compound & symmetry & system & functional & remark & result \\
\hline
InFe$_2$GaO$_6$ & P$\bar{3}$m1 & -0.75% equibiaxial strain in (10$\bar{1}$0) & MACE-MPA-0 (machine-learned potential) & - & total energy per atom referenced to zero strain 0.687 meV/atom; mean in-plane normal stress in the tension-positive convention -1.252 GPa \\
Nb$_6$As$_5$P & C2 & +2% equibiaxial strain in (001) & GGA-PBE & - & total energy per atom referenced to zero strain 15.23 meV/atom; mean in-plane normal stress in the tension-positive convention 6.878 GPa \\
SnSiO$_4$ & Cmmm & strained +4.5% in shear between [010] and [100] & rigid-ion Morse (force field) & - & total energy per atom referenced to zero strain 6.742 meV/atom; stress in shear 4.764 GPa \\
HfZrO4 & P-4m2 & -1.5% biaxial strain in the (001) plane & GGA-PBEsol & - & total energy per atom referenced to zero strain 9.678 meV/atom; mean in-plane normal stress in the tension-positive convention -9.254 GPa \\
Hf$_2$S$_2$SeTe & - & freestanding sheet, isotropic in-plane strain of +2.4% & GGA-PBE & - & total energy per atom referenced to zero strain 11.25 meV/atom; mean in-plane 2D stress (positive = tensile) 1.835 N/m \\
RbLaHfZrO$_6$ & Cm & strained +4.5% in shear between [010] and [001] & SevenNet-l3i5 (machine-learned potential) & - & total energy per atom referenced to zero strain 6.090 meV/atom; stress in shear 3.087 GPa \\
zirconium titanate & Cmmm & +1% equibiaxial strain in (001) & PET-MAD-S 1.6 (machine-learned potential) & - & total energy per atom referenced to zero strain 2.565 meV/atom; mean in-plane normal stress in the tension-positive convention 3.492 GPa \\
WMoO$_4$ & P$\bar{6}$m2 & -1% equibiaxial strain in (0001) & PET-OMat-S+D3(BJ) (machine-learned potential) & - & total energy per atom referenced to zero strain 5.329 meV/atom; mean in-plane normal stress in the tension-positive convention -7.587 GPa \\
Ge$_5$SiN$_8$ & F$\bar{4}$3m & +1% equibiaxial strain in (111) & PET-MAD-S 1.6 (machine-learned potential) & - & total energy per atom referenced to zero strain 3.705 meV/atom; mean in-plane normal stress in the tension-positive convention 6.113 GPa \\
ZnSnPAs & I2$_1$2$_1$2$_1$ & +1% equibiaxial strain in (001) & PET-MAD-S 1.6 (machine-learned potential) & - & total energy per atom referenced to zero strain 1.481 meV/atom; mean in-plane normal stress in the tension-positive convention 0.934 GPa \\
CdHg4Te5 & I-4m2 & +0.75% biaxial strain in the (100) plane & Stillinger-Weber (force field) & - & total energy per atom referenced to zero strain 0.778 meV/atom; mean in-plane normal stress in the tension-positive convention 0.492 GPa \\
BaSrTiSnO$_6$ & Pmmm & (100)-plane biaxial strain: +2.4%, cell clamped out of plane & LDA & doubtful & total energy per atom referenced to zero strain 17.95 meV/atom \\
titanium(IV) oxide & P3$_2$21 & -0.8% equibiaxial strain in (0001) & GFN1-xTB (tight binding) & - & total energy per atom referenced to zero strain 0.406 meV/atom; mean in-plane normal stress in the tension-positive convention -0.483 GPa \\
NaSr$_2$SiI & P4mm & strained +6.75% in shear between [100] and [001] & vdW-DF-C09 & - & total energy per atom referenced to zero strain 1.168 meV/atom; stress in shear 0.125 GPa \\
GaS & - & sheet, +2.4% biaxial strain in its plane & GGA-PBE & - & total energy per atom referenced to zero strain 9.114 meV/atom; mean in-plane 2D stress (positive = tensile) 2.173 N/m \\
19H-carborundum & - & -1.5% equibiaxial strain in (0001) & non-SCC DFTB (tight binding) & - & total energy per atom referenced to zero strain 8.635 meV/atom; mean in-plane normal stress in the tension-positive convention -9.183 GPa \\
ScCuSTe & Pmm2 & uniaxial strain ε = -3% along [001] & GGA-PBEsol & - & total energy per atom referenced to zero strain 3.391 meV/atom; uniaxial stress σ (positive in tension) -1.712 GPa \\
IrRhPt6 & P-6m2 & -2.4% biaxial strain in the (0001) plane & SevenNet-0 (machine-learned potential) & - & total energy per atom referenced to zero strain 20.99 meV/atom; mean in-plane normal stress in the tension-positive convention -9.957 GPa \\
MgZn$_5$O$_6$ & P31m & -1.5% equibiaxial strain in (0001) & rigid-ion Morse (force field) & - & total energy per atom referenced to zero strain 3.111 meV/atom; mean in-plane normal stress in the tension-positive convention -2.910 GPa \\
wurtzite ZnO & P63mc & +2% uniaxial strain along [1-100], other dimensions held & Tersoff (force field) & - & total energy per atom referenced to zero strain 2.971 meV/atom; uniaxial stress σ (positive in tension) 3.941 GPa \\
CoNiSi$_4$ & P4/mmm & +2% [001] uniaxial strain, lateral dimensions fixed & GFN1-xTB (tight binding) & - & total energy per atom referenced to zero strain 2.667 meV/atom; uniaxial stress σ (positive in tension) 2.537 GPa \\
HfZr$_3$O$_8$ & P1 & -1.5% equibiaxial strain in (001) & MACE-MPA-0+D3(BJ) (machine-learned potential) & - & total energy per atom referenced to zero strain 6.223 meV/atom; mean in-plane normal stress in the tension-positive convention -5.487 GPa \\
Al$_2$InN$_3$ & Cmc2$_1$ & (001)-plane biaxial strain: +3%, cell clamped out of plane & MACE-MPA-0 (machine-learned potential) & - & total energy per atom referenced to zero strain 28.11 meV/atom; mean in-plane normal stress in the tension-positive convention 11.23 GPa \\
SnGe & P3m1 & -1.2% equibiaxial strain in (0001) & PET-OMat-S (machine-learned potential) & - & total energy per atom referenced to zero strain 2.696 meV/atom; mean in-plane normal stress in the tension-positive convention -1.185 GPa \\
ZrNbN$_2$ & I4$_1$/amd & +2% equibiaxial strain in (001) & LDA & doubtful & total energy per atom referenced to zero strain 18.91 meV/atom \\
Pb$_3$Se$_2$Te & C2/m & (001)-plane biaxial strain: +2%, cell clamped out of plane & LDA & - & total energy per atom referenced to zero strain 8.677 meV/atom; mean in-plane normal stress in the tension-positive convention 2.275 GPa \\
MgZnTe2 & P3m1 & +1% biaxial strain in the (0001) plane & PBE+D3(BJ) & - & total energy per atom referenced to zero strain 1.436 meV/atom; mean in-plane normal stress in the tension-positive convention 0.761 GPa \\
Ga$_6$AsSb$_5$ & Cm & strained +0.75% in shear between [001] and [010] & PET-MAD-S 1.6 (machine-learned potential) & - & total energy per atom referenced to zero strain 0.075 meV/atom; stress in shear 0.139 GPa \\
In$_6$P$_5$As & Pm & (001)-plane biaxial strain: +3%, cell clamped out of plane & GFN1-xTB (tight binding) & - & total energy per atom referenced to zero strain 20.71 meV/atom; mean in-plane normal stress in the tension-positive convention 3.883 GPa \\
TiTaNbCo9 & Amm2 & +1% uniaxial strain along [100] & SevenNet-0 (machine-learned potential) & - & total energy per atom referenced to zero strain 0.353 meV/atom; uniaxial stress σ (positive in tension) 0.946 GPa \\
LaYAl2O6 & R32 & +2% uniaxial strain along [0001], other dimensions held & GGA-PBE & - & total energy per atom referenced to zero strain 4.516 meV/atom; uniaxial stress σ (positive in tension) 6.725 GPa \\
Au3CuSn4 & C2/m & -1% biaxial strain in the (001) plane & SevenNet-0 (machine-learned potential) & - & total energy per atom referenced to zero strain 0.598 meV/atom; mean in-plane normal stress in the tension-positive convention -0.438 GPa \\